Calculated properties

Task: estimate the MACE-MPA-0 (machine-learned potential) result for As4CdGa2Ge in I-42m.
Answer: single-crystal elastic constant C44 31.77 GPa, polycrystalline Poisson's ratio ν (Hill average) 0.322, polycrystalline longitudinal elastic wave velocity v_l 4.043 km/s, polycrystalline shear wave velocity 2.074 km/s and Debye temperature derived from elastic moduli 236.3 K

Task: estimate the SevenNet-0 (machine-learned potential) result for Mn3Pb in Pm-3m (remark: not the ground state).
Answer: shear modulus (VRH average) 44.66 GPa, Young's modulus (Voigt–Reuss–Hill average) 112.4 GPa, single-crystal elastic constant C11 103.0 GPa, single-crystal elastic constant C12 64.73 GPa, single-crystal elastic constant C44 77.80 GPa and polycrystalline Poisson's ratio ν (Hill average) 0.258